DFT results

r2SCAN gives CaY₂InC [P4/mmm] a cell volume per atom of 24.4 Å³ per atom.
vdW-DF2 predicts that Cs₂GeCl₅Br [I4mm] has a ΔE_f of -1.58 eV/atom.
SevenNet-l3i5+D3(BJ) (machine-learned potential) gives AuTaO₃ [R-3c] a ΔE_f of -1.71 eV/atom.
LDA predicts that TiV2N [P4/nmm] has an electronic density of states near the Fermi level (within about 0.2 eV) of 0.753 states/eV per atom.
MS1 gives Ti₃AuN [Pm-3m] (+3% biaxial strain in the (001) plane) a cell volume per atom of 14.5 Å³ per atom.
r2SCAN predicts that Pb₃CdSe₄ [C2/m] (-2.25% biaxial strain in the (010) plane, other dimensions held) has a lowest optical phonon frequency at Γ (imaginary shown as negative) of 48.76 1/cm.
LDA predicts that AlNbO₄ [F-43m] (at 8 GPa) has an ε_s of 3.9. Measurements on AlNbO4 (C2/m) at ambient pressure find a static permittivity of 12 (ceramic, at microwave frequency).
r2SCAN gives FeTaO₄ [F222] a maximum spin magnetic moment on a single atom of 3.952 Bohr magnetons. Measurements on FeTaO4 (P42/mnm) find an ordered moment of 2.96 μB (for Fe, 77 K).
BEEF-vdW gives Zr₂P₂TeSe [Imm2] a ΔE_f of -0.96 eV/atom.
r2SCAN+rVV10 predicts that TaTiC [Pmmn] (remark: doubtful: it includes the strain energy of another functional's geometry) has a ΔE_f of -0.67 eV/atom.
LDA gives Pb₄S₃Se [R3m] (remark: doubtful: it includes the strain energy of another functional's geometry) a ΔE_f of -0.50 eV/atom.
vdW-DF predicts that MgCdS₂ [I-42d] has a cell volume per atom of 25.8 Å³ per atom.
rVV10 gives W₂CSe₂ [R-3m] a calculated band gap of 0.00 eV.
HSE12s predicts that D03 Mn₃Ga (remark: not the ground state) has a calculated band gap of 0.00 eV. When Mn3Ga (tetragonal DO22, I4/mmm) is measured, the band gap is 0 eV (a metal, no gap).
HSE06 gives W₃Al₄ [I4/mmm] (on the lattice of W3Si4) a calculated band gap of 0.00 eV.
rev-vdW-DF2 predicts that Ag₂Al₂Se₂TeS [P1] (remark: doubtful) has a harmonic average of the effective mass of holes over crystal directions of 1.022 m₀.
HSE06 predicts that K₂CaCl₄ [C2/m] has a ΔE_f of -2.29 eV/atom.
PBEsol predicts that Pt₄Rh₆LiAu [I4/mmm] has an electronic density of states near the Fermi level (within about 0.4 eV) of 1.372 states/eV per atom, a VRH shear modulus G of 109.0 GPa, a Hill Young's modulus E_H of 283.5 GPa, an elastic constant C11 of 359.5 GPa, an elastic constant C12 of 174.7 GPa and an elastic constant C13 of 186.7 GPa.
PBEsol gives NaGeSb [P6₃mc] (remark: without LO-TO splitting) a top zone-centre optical mode of 221 1/cm.
PBEsol predicts that Ba₃ZnO [Pm-3m] has a lowest optical phonon frequency at Γ (imaginary shown as negative) of 17.74 1/cm.
r2SCAN gives LaAu₄Ag₂ [I4/mmm] a room-temperature resistivity of 26.5 uOhm cm.
PET-OMat-S (machine-learned potential) gives Hf₂CrPd [Fm-3m] a ΔE_f of -0.23 eV/atom.
r2SCAN gives CdHg₃ZnS₅ [Imm2] (at 2 GPa) an a of 4.042 Å, a unit-cell edge length b of 4.042 Å, a unit-cell edge length c of 29.08 Å, a mass per unit volume of 6.569 g cm⁻³, a mean nearest-neighbor separation of 2.471 Å and an average nearest-neighbor distance at the 4-coordinate S site of 2.492 Å.
r2SCAN gives CdBe₄S₂Se₃ [Imm2] (-1.5% uniaxial strain along [010]) a maximum first-shell bond length around cadmium of 2.599 Å and a mean transverse strain ε_trans of 0.326 %.